Fe2O3 (0001) surface (space group R-3c, rhombohedral), slab thickness = 8.9 Å / rigid-ion Morse (force field) / surface energy 3.66 J/m² [experiment: Fe2O3 (R-3c): mean surface energy = 1.35 J/m² (300 K)]
TaNbC2 (space group R-3m, rhombohedral), V_C⁰ (next to 3 Nb and 3 Ta), 32-atom host supercell / PBE / density of states within about 0.4 eV of the Fermi level 0.360 states/eV per atom
RuTi, slab model of the (110) surface, thickness ≈ 9 Å, Nb substituted for the outermost Ti / PBE / work function 4.49 eV
Ti4Pt4Ge3Si (space group Amm2, orthorhombic), Hf_Ti (site 2 of 3), 1 of 8 replaced / PW91 (remark: doubtful: it includes the strain energy of another functional's geometry) / substitution energy -0.19 eV
NaAlSSe (space group R3m, rhombohedral) / LDA / formation energy -1.17 eV per atom
ScInN2 (space group R-3m), neutral In vacancy, 28-atom cell, from the pure elements / SevenNet-l3i5 (machine-learned potential) / formation energy 1.86 eV
wurtzite AlAs (10-10) surface (space group P63mc, hexagonal), slab thickness = 13.9 Å / HSE06@PBE / theoretical smallest direct gap 2.335 eV [experiment: bulk AlAs (F-43m): smallest direct gap = 3.0 eV (300 K)]
RuB2 (space group Pmmn, orthorhombic), Fe_Ru, 1 of 8 replaced / PET-OMat-S (machine-learned potential) / substitution energy 0.17 eV
rock-salt TiN (110) surface (space group Fm-3m, cubic), slab thickness = 7.5 Å / PBE / mean distance to the nearest neighbour 2.026 Å / distance between the film's outermost nuclei 5.932 Å / shortest distance between two atoms 1.982 Å
Nb2GaC MAX phase (space group P63/mmc, hexagonal), Al_Ga, x_Al = 25% / r2SCAN / density of states within about 0.4 eV of the Fermi level 0.385 states/eV per atom
D0c Pt3Al / PBEsol / lattice constant a 5.455 Å / lattice constant c 7.822 Å
Si-I / GFN1-xTB (tight binding) / bulk modulus 84 GPa [experiment: bulk modulus = 97.8 GPa (single crystal, 293 K, from single-crystal elastic constants)]
wurtzite GaN, V_N⁰, 36-atom host supercell / PBE / mean outward shift of the defect site's first shell of neighbours -0.046 Å / largest shift of a host atom 0.049 Å
ZrTiN2 (space group P4/mmm, tetragonal) / LDA / density of states within about 0.4 eV of the Fermi level 0.398 states/eV per atom
CdO, slab model of the (001) surface, thickness ≈ 12 Å, Mg substituted for the outermost Cd / HSE06 / theoretical smallest direct gap 2.618 eV
Ti4CrFe2Ni (11-20) surface (space group R3m, rhombohedral), slab thickness = 4.2 Å / PET-OMat-S (machine-learned potential) / surface energy 2.01 J/m²
delta-WN (space group P-6m2), (11-20) surface, 10.0 Å film / r2SCAN / density of states within about 0.2 eV of the Fermi level 0.403 states/eV per atom
TaMnRuAl (space group F-43m), Cu substituting for Mn, 25% Cu / PBEsol / net spin moment of the cell 0.001 μB / largest spin moment on one atom 0.000 μB
BaSrTi2O6 (space group Fm-3m, cubic) / AM05 / volume 12.3 Å³ per atom
Ga2AlAs2Sb (11-20) surface (space group P3m1, trigonal), slab thickness = 8.4 Å / PBEsol (remark: doubtful: it includes the strain energy of another functional's geometry) / surface energy 0.61 J/m²
GeSi7 (010) surface (space group Cmm2, orthorhombic), H-capped slab of thickness 14.2 Å / PBE / electron affinity 3.95 eV
K2NaNb3O9 (space group P3m1, trigonal) / PBE / lattice constant a 5.699 Å / lattice constant c 7.022 Å
PdCo6AgIn4 (space group Pmm2, orthorhombic) / SevenNet-0 (machine-learned potential) / formation energy 0.17 eV per atom
Cd4Te2SeS (space group P-42m, tetragonal) / SevenNet-l3i5 (machine-learned potential) / formation energy -0.53 eV per atom
Nb3SnSe6S2, 2D slab / PBEsol / mean distance to the nearest neighbour 2.560 Å / height between the outermost atoms 3.187 Å / lattice constant a 7.220 Å / mean distance from S to its 3 nearest neighbours 2.502 Å / mean distance from Se to its 3 nearest neighbours 2.625 Å
corundum-type In2O3 (0001) surface, slab thickness = 4.8 Å / r2SCAN / electron affinity 4.01 eV [experiment: In2O3 (Ia-3): electron affinity = 4.5 eV]
β-Si3N4 (space group P63/m), neutral N vacancy (site 1 of 2), 28-atom cell / PBE (remark: doubtful) / net spin moment of the cell 0.438 μB / largest spin moment on one atom 0.062 μB
YInSc5N7 (space group Cm) / PBE / volume 12.3 Å³ per atom
NaZnSb, slab model of the (100) surface, thickness ≈ 9 Å, Hg substituted for the outermost Zn / HSEsol / ionization potential 3.70 eV
WMoS4 (space group Pmmn, orthorhombic), 2D slab, 1-layer / SevenNet-l3i5+D3(BJ) (machine-learned potential) / cleavage energy 0.53 J/m²
Zr3SiO8 (space group P-43m, cubic), V_Si⁰, 48-atom host supercell / r2SCAN / net spin moment of the cell 4.001 μB / largest spin moment on one atom 0.685 μB
Li6SbBi (space group R-3m, rhombohedral), Mg_Li (next to 1 Bi, 10 Li and 3 Sb), -0.5% biaxial strain in the (0001) plane (cubic {111}), 1 in 24 substituted / HSE06 / theoretical widest gap near the Fermi level 0.738 eV / theoretical gap between filled and empty levels 0.000 eV